Simulation summary

At the GGA-PBEsol level, Br6 Cd1 Cs1 In1 (P312) shows a lowest Γ-point phonon frequency excluding acoustic modes (imaginary reported as negative) of 32.47 cm^-1, a one-third of the trace of the high-frequency dielectric tensor of 3.234 and a polarization-averaged long-wavelength refractive index of 1.798.
According to rVV10, β-GaSe (+2% equibiaxial strain in (10-10)) has an energy difference ΔE with respect to the unstrained lattice of 3.978 meV per atom and an average in-plane normal stress (+ tensile, − compressive) of 1.173 GPa.
According to r2SCAN-L, Ge1 Li2 Se3 (Imm2) has a m_e* of 0.38 m0.
According to LAK, Cl4 Fr2 I2 Mn1 (I4/mmm) (remark: doubtful: it includes the strain energy of another functional's geometry) has a heat of formation of -1.6 eV/atom.
According to GGA-PBEsol, Ag1 In1 Ni2 (P63/mmc) (using the MgNi2In cell parameters) has a phonon-limited in-plane resistivity ρ_ab at room temperature of 13.68 μΩ-cm, a phonon-limited electrical resistivity ρ_c at room temperature of 12.16 μΩ-cm, a dimensionless electron–phonon coupling λ_el-ph of 0.314 and a 300 K electron mean free path of 8.212 nm.
According to optB86b-vdW, MAX-phase Ti2AlN (-0.5% equibiaxial strain in (0001)) has an electronic DOS in a window of about ±0.2 eV centered on the Fermi energy of 0.469 states/eV per atom, an energy difference ΔE with respect to the unstrained lattice of 0.769 meV per atom and an average in-plane normal stress (+ tensile, − compressive) of -1.697 GPa.
At the GGA-PBEsol level, Zn3Ag5Al4 (Cm) shows a heat of formation of -0.1 eV/atom.
According to PET-OMAD-S+D3(BJ) (machine-learned potential), C4 N4 Pt1 Zn1 (P42/mcm) (remark: without LO-TO splitting) has a highest-frequency Γ mode without LO–TO splitting of 2252 cm^-1.
According to HSE, P1 Rb1 Se3 (Immm) has a theoretical VBM–CBM gap of 1.9 eV.
At the PET-OMat-S (machine-learned potential) level, Fe1 Pt1 Re1 (P3m1) (remark: not the ground state; without LO-TO splitting) shows a highest-frequency Γ mode without LO–TO splitting of 234 cm^-1.
According to HSE, Al2 N3 Sc1 (Immm) has a theoretical VBM–CBM gap of 2.6 eV.
At the GGA-PBEsol level, Al2 Si1 Ti1 (Cmcm) shows a Debye temperature (elastic) of 555.1 K.